Calculated properties

Task: estimate the r²SCAN result for Ag3InAl2Se6 in I-4 (at 4 GPa).
Answer: hole conductivity effective mass (directional harmonic mean) 0.450 m₀

Task: estimate the r²SCAN result for rhombohedral Al6N5P in R3.
Answer: hole conductivity effective mass (directional harmonic mean) 0.912 m₀, G_H 104.8 GPa, VRH Young's modulus 262.4 GPa, c11 337.0 GPa and c12 121.3 GPa

Q: What does r²SCAN give for LiAl2NbO6 in R3?
A: The hole conductivity effective mass (directional harmonic mean) is 2.314 m₀.

Task: estimate the r2SCAN+rVV10 result for NiTa2Cl12 in P-1 (remark: doubtful).
Answer: hole conductivity effective mass (directional harmonic mean) 3.672 m₀

Task: estimate the GGA-PBEsol result for triclinic In2AlGaSe6 in P1 (uniaxial strain ∥ [001]: +2.25%, transverse dimensions constant).
Answer: hole conductivity effective mass (directional harmonic mean) 0.334 m₀, ΔE vs. the undeformed cell 2.509 meV per atom and longitudinal stress in uniaxial tension (+) or compression (−) 1.385 GPa

Q: What does GGA-PBEsol give for rhombohedral Ge3AsO4F3 in R3 (at 2 GPa)?
A: The hole conductivity effective mass (directional harmonic mean) is 2.329 m₀.

Q: What does HSE give for triclinic C10H14O4Pt in P-1 (+0.5% (001) biaxial strain) (remark: doubtful)?
A: The hole conductivity effective mass (directional harmonic mean) is 2.020 m₀.

Task: estimate the OFR2 result for C10H2F4O2S in P-1 (remark: doubtful).
Answer: hole conductivity effective mass (directional harmonic mean) 8.363 m₀

Q: What does GGA-PBEsol give for monoclinic Sr2HfPtO6 in C2/m (remark: doubtful)?
A: The hole conductivity effective mass (directional harmonic mean) is 3.243 m₀.

Q: What does mTASK give for BeCdHgSe3 in P3m1?
A: The hole conductivity effective mass (directional harmonic mean) is 0.350 m₀.

Q: What does PBEsol+D3 give for triclinic C4H4Cl2 in P-1 (at 3 GPa) (remark: doubtful)?
A: The hole conductivity effective mass (directional harmonic mean) is 2.818 m₀.

Q: What does LAK give for cubic LiVPtZn in F-43m?
A: The hole conductivity effective mass (directional harmonic mean) is 0.242 m₀.

Q: What does DFT-LDA give for rhombohedral SrB2PtO6 in R-3 (-3.6% biaxial strain in (0001), no Poisson relaxation)?
A: The hole conductivity effective mass (directional harmonic mean) is 1.748 m₀, the ΔE vs. the undeformed cell is 37.37 meV per atom and the average in-plane stress (tensile positive) is -16.20 GPa.

Q: What does TASK give for orthorhombic Ga2InB2As5 in Imm2?
A: The hole conductivity effective mass (directional harmonic mean) is 0.357 m₀.

Task: estimate the GGA-PBEsol result for RbAgC2 in P42/mmc (remark: doubtful).
Answer: hole conductivity effective mass (directional harmonic mean) 1.084 m₀

Task: estimate the r²SCAN result for Ag3VTe4 in P-43m.
Answer: hole conductivity effective mass (directional harmonic mean) 0.467 m₀